Simulation summary

orthorhombic CaInClBr2 (space group #63) was studied in PET-OMAD-S (machine-learned potential), where its E_form equals -1.66 eV atom⁻¹.